First-principles data

We ran TM on a silver atom occupying a mercury lattice site in Hg3Y (space group P63/mmc, hexagonal) (1 of 18 replaced) (remark: doubtful: it includes the strain energy of another functional's geometry) and found that its ΔE_sub is 0.3 eV.
We ran DFT-PBEsol on a copper atom occupying a silver lattice site (6-fold site) in Ag5La (space group P6/mmm, hexagonal) (1 of 30 replaced) and found that its ΔE_sub is 0.2 eV.
When a scandium atom occupying a hafnium lattice site in HfYGe (space group P4/nmm, tetragonal) (1 of 8 replaced) is calculated with DFT-PBEsol, the ΔE_sub is -0.1 eV.
When a germanium atom occupying an aluminum lattice site in Al2In (space group P-3m1, trigonal) (1 of 18 replaced) is calculated with AM05 (remark: doubtful: it includes the strain energy of another functional's geometry), the ΔE_sub is 0.1 eV.
When a palladium atom occupying an antimony lattice site in enargite-type Cu3SbS4 (1 of 4 replaced) is calculated with DFT-HSE06 (remark: doubtful: it includes the strain energy of another functional's geometry), the ΔE_sub is 2.0 eV.
We ran TM on Al substituting for Pt (site 1 of 3) in Zr3Pt4 (space group R-3) (1 in 16) (remark: doubtful: it includes the strain energy of another functional's geometry) and found that its ΔE_sub is 1.3 eV.
When a germanium atom occupying an aluminum lattice site (site 3 of 4) in Al2GaN2P (space group P1, triclinic) (1 of 8 replaced) is calculated with DFT-HSE06 (remark: doubtful: it includes the strain energy of another functional's geometry), the ΔE_sub is 3.6 eV.
We ran SCAN+rVV10 on an iron atom occupying a nickel lattice site (site 1 of 2) in Ni2Pt3CoSi6 (space group P4mm, tetragonal) (1 of 8 replaced) (remark: doubtful: it includes the strain energy of another functional's geometry) and found that its ΔE_sub is 0.5 eV.
When a fluorine atom occupying a carbon lattice site in AgBC4N4 (space group P-43m, cubic) (1 of 12 replaced) is calculated with DFT (LDA) (remark: doubtful: it includes the strain energy of another functional's geometry), the ΔE_sub is 1.4 eV.
We ran DFT-PBEsol on Br substituting for F (6-fold site) in Rb2PdF5 (space group P4/mmm) (1 in 20) and found that its ΔE_sub is 2.1 eV.
We ran SevenNet-l3i5 (machine-learned potential) on a hafnium atom occupying a niobium lattice site (14-fold site) in MoNb5Ti2 (space group I4/mmm, tetragonal) (1 of 20 replaced) and found that its ΔE_sub is 0.1 eV.
When a boron atom occupying a tin lattice site in SnCa2O4 (space group Pbam, orthorhombic) (1 of 4 replaced) is calculated with DFT-PBEsol, the ΔE_sub is 1.5 eV.
We ran PET-OMAD-S+D3(BJ) (machine-learned potential) on a barium atom occupying a cesium lattice site (next to 1 Bi, 4 Cs, 3 Rb and 3 Sb) in Cs4Rb2SbBi (space group P-6m2, hexagonal) (1 of 16 replaced) and found that its ΔE_sub is -0.3 eV.
When an oxygen atom occupying a sulfur lattice site in BiCa2S (space group R-3m, rhombohedral) (1 of 7 replaced) is calculated with DFT-r2SCAN (remark: doubtful), the ΔE_sub is -1.0 eV.
When a selenium atom occupying a sulfur lattice site (site 2 of 2) in Al2S2ClBr (space group Cm, monoclinic) (1 of 12 replaced) is calculated with HSE06+D3(BJ), the ΔE_sub is 0.6 eV.
We ran MACE-MPA-0+D3(BJ) (machine-learned potential) on a phosphorus atom occupying a selenium lattice site (site 1 of 2) in Hg3Tl2Se4 (space group C2/c, monoclinic) (1 of 16 replaced) and found that its ΔE_sub is 1.3 eV.
When a hydrogen atom occupying an oxygen lattice site in beta-BeO (1 of 32 replaced) is calculated with MACE-MPA-0+D3(BJ) (machine-learned potential), the ΔE_sub is 5.7 eV.
When a sodium atom occupying a niobium lattice site in lithium niobite (NbLiO2) (1 of 8 replaced) is calculated with MACE-MPA-0 (machine-learned potential), the ΔE_sub is 1.6 eV.
We ran DFT-PBEsol on an antimony atom occupying a tin lattice site in stannite SnMnCu2Se4 (space group I-42m, tetragonal) (1 of 4 replaced) and found that its ΔE_sub is 0.9 eV.
We ran DFT-r2SCAN on an osmium atom occupying a ruthenium lattice site in Ru4YP2 (space group P42/mnm, tetragonal) (1 of 16 replaced) and found that its ΔE_sub is 0.4 eV.
We ran MS1 on a silicon atom occupying an arsenic lattice site (site 2 of 6) in In7PAs6 (space group P1, triclinic) (1 of 12 replaced) (remark: doubtful: it includes the strain energy of another functional's geometry) and found that its ΔE_sub is 1.7 eV.
We ran DFT-PBEsol on a titanium atom occupying a germanium lattice site (site 1 of 2) in GeS2 (space group Fdd2, orthorhombic) (1 of 12 replaced) and found that its ΔE_sub is -2.1 eV.
We ran optB88-vdW on B substituting for S (site 3 of 3) in Pt2S3 (space group C2/m) (1 in 18) (remark: doubtful: it includes the strain energy of another functional's geometry) and found that its ΔE_sub is 1.3 eV.
When an antimony atom occupying a magnesium lattice site in Hg2Cd2MgS5 (space group I-4m2, tetragonal) (1 of 5 replaced) is calculated with N12 (remark: doubtful: it includes the strain energy of another functional's geometry), the ΔE_sub is 3.7 eV.